Computed values

formula & system & method & remark & activation barrier from the separately adsorbed reactants [eV] \\
\hline
surface I-transfer reaction between Al(CH$_{3}$CH(CH$_{2}$)CH$_{3}$)2* and CuI* yielding Al(CH$_{3}$CH(CH$_{2}$)CH$_{3}$)2I* and Cu* on Al/Cu-terminated η2-CuAl(001) (b < c < a) & - & r2SCAN+rVV10//rev-vdW-DF2 & the same calculation in rev-vdW-DF2 missed its lab check & 0.75 \\
reaction between surface-bound HCl and O that leaves OH and Cl adsorbed on a PtSi(011) surface terminated by silicon (axis lengths b < a < c) & - & rev-vdW-DF2 & this method missed its lab check; the surface itself rearranges & 0.32 \\
the reaction WCl5* + H* → WCl4* + HCl* on Si-terminated tetragonal WSi2(112) precovered with 7.2 H per nm² & 1.24 nm² cell & rev-vdW-DF2 & this method missed its lab check on clean surfaces' barriers; the layer rearranges into a higher form than its reference, and a lower one may exist; the barrier may be too low, as DFT didn't follow the whole path; DFT didn't follow the whole path & 1.39 \\
reaction ZrF$_{4}$* + H* → ZrF$_{3}$* + HF* on Si-terminated ZrSi$_{2}$(021) (axes c < a < b) & - & optB88-vdW//rev-vdW-DF2 & the same calculation in rev-vdW-DF2 missed its lab check; the path's real top is probably higher; only an estimate, as no saddle converged & 2.05 \\